DFT results

DFT (r2SCAN) predicts that Sc1 Zn3 (space group Cmcm) has a permittivity at 633 nm (ε1) of -9.6 and a permittivity at 633 nm (ε2) of 17.
DFT (r2SCAN) predicts that Pd2 Ti1 Zn1 (space group Fm$\bar{3}$m) has a permittivity at 633 nm (ε1) of -0.29 and a permittivity at 633 nm (ε2) of 19.
DFT (r2SCAN) predicts that Ba4 Ga1 Mg3 (space group P4/mmm) has a permittivity at 633 nm (ε1) of -3.2 and a permittivity at 633 nm (ε2) of 13.
DFT (r2SCAN) predicts that Co1 Ga4 Y1 (space group Pmma) has a permittivity at 633 nm (ε1) of 4.8 and a permittivity at 633 nm (ε2) of 28.
DFT (r2SCAN) predicts that Ag5Au3 (space group Cmmm) has a permittivity at 633 nm (ε1) of -16 and a permittivity at 633 nm (ε2) of 2.2.
DFT (r2SCAN) gives Hf4Zr5 (space group I4/mmm) a permittivity at 633 nm (ε1) of -5.2 and a permittivity at 633 nm (ε2) of 16.
DFT (r2SCAN) predicts that Ac1 Al3 Zn1 (space group I4mm) has a permittivity at 633 nm (ε1) of 2.0 and a permittivity at 633 nm (ε2) of 30.
DFT (r2SCAN) gives C2 N1 V6 (space group P$\bar{3}$1m) a permittivity at 633 nm (ε1) of 4.1 and a permittivity at 633 nm (ε2) of 30.